First-principles data

According to PBEsol, trisodium vanadate [P-43m, No. 215] has a Poisson's ratio (Hill) of 0.329, a speed of sound (longitudinal, polycrystalline) of 5.510 km s⁻¹, a polycrystalline transverse sound velocity of 2.784 km s⁻¹ and a Debye temperature from elastic constants of 378.8 K.
At the HSE06 level, Al1 Ba1 Mg1 [I4/mmm, No. 139] (+1% uniaxial strain along [110]) shows a mean atomic volume of 32 Å³/atom.
At the AM05 level, Cu2 Hf1 S1 Te2 [C2/m, No. 12] (remark: doubtful: it includes the strain energy of another functional's geometry) shows a ΔEf of -0.6 eV/atom.
According to HISS, A15 Mo₃Sn has a mean atomic volume of 16 Å³/atom.
At the PBEsol level, Li1 O6 Rb1 [C2/m, No. 12] shows a ΔEf of -0.6 eV/atom.
At the HSE06 level, rhombohedral aluminium carbide (-2% biaxial strain in the (10-10) plane) shows a theoretical min. direct gap of 2.793 eV.
According to r2SCAN, BaPtZnIn [R3m] (+1.5% uniaxial strain along [0001]) has a wavenumber of the lowest-lying optical phonon at the Brillouin zone centre (negative if imaginary) of 58.30 1/cm.
At the SevenNet-l3i5 (machine-learned potential) level, Ag1 Ba2 Ga1 [R3m, No. 160] shows an elastic constant C11 of 34.14 GPa, an elastic constant C12 of 26.64 GPa, an elastic constant C13 of 1.24 GPa, an elastic constant C33 of 0.63 GPa and an elastic constant C44 of -0.03 GPa.